With HSE, we obtain for a vanadium-on-carbon substitution in 3C-silicon carbide (q = +1, 2 unpaired spins, V relaxed into an interstitial-vacancy-like geometry) a distance r(V–Si) for the 2nd to 3rd nearest of the Si atoms adjacent to V or to its site before relaxation of 2.22 angstrom, a longitudinal force constant between V and each of the 2nd to 3rd nearest Si atoms neighboring it or its starting site of 16.7 eV/Å², a d(V–Si) for the 4th closest Si atom among the neighbours of V and of its initial site of 3.00 angstrom and a V–Si bond-stretching force constant (4th closest Si atom among the neighbours of V and of its original site) of -1.4 eV/Å².